{"formula": "(101)-oriented AgCu₅Zn₄ surface", "sg": "P4/mmm", "case": "11.4 Å film", "xc": "SevenNet-0 (machine-learned potential)", "E_surf [J m-2]": 1.3}
{"formula": "LiC6", "sg": "P6/mmm", "case": "(10-10) surface, 11.2 Å film", "xc": "r2SCAN", "E_surf [J m-2]": 4.0}
{"formula": "(100)-oriented CuNb₆Ni surface", "sg": "I4/mmm", "case": "4.6 Å film", "xc": "HISS", "remark": "doubtful: it includes the strain energy of another functional's geometry", "E_surf [J m-2]": 2.3}
{"formula": "(010)-oriented Ge₂ScY surface", "sg": "Pmc2₁", "case": "11.1 Å film", "xc": "PBEsol", "E_surf [J m-2]": 1.6}
{"formula": "(100)-oriented RhV₇ surface", "sg": "I4/mmm", "case": "6.3 Å film", "xc": "PBEsol", "E_surf [J m-2]": 3.0}
{"formula": "(10-10)-oriented Ag₃Mg₄Rh₂ surface", "sg": "P-3m1", "case": "3.8 Å film", "xc": "PBEsol", "E_surf [J m-2]": 1.4}
{"formula": "(10-11)-oriented Ba₂N surface", "sg": "R-3m", "case": "13.4 Å film", "xc": "r2SCAN", "E_surf [J m-2]": 0.3}
{"formula": "(010)-oriented Ag₂Al surface", "sg": "P2₁/m", "case": "7.5 Å film", "xc": "r²SCAN+SOC", "remark": "doubtful: it includes the strain energy of another functional's geometry", "E_surf [J m-2]": 1.0}
{"formula": "(100)-oriented AsCu₂NiS₄ surface", "sg": "I-42m", "case": "5.2 Å film", "xc": "PBEsol", "E_surf [J m-2]": 0.6}
{"formula": "(110)-oriented InScYZn surface", "sg": "F-43m", "case": "5.0 Å film", "xc": "LDA", "remark": "doubtful: it includes the strain energy of another functional's geometry", "E_surf [J m-2]": 1.3}
{"formula": "CuGeAsSe", "sg": "R3m", "case": "(11-20) surface, 3.9 Å film", "xc": "r²SCAN+SOC", "remark": "doubtful: it includes the strain energy of another functional's geometry", "E_surf [J m-2]": 0.4}
{"formula": "MgTi2C", "sg": "R-3m", "case": "(11-20) surface, 9.2 Å film", "xc": "r²SCAN+D3(BJ)", "remark": "doubtful: it includes the strain energy of another functional's geometry", "E_surf [J m-2]": 2.5}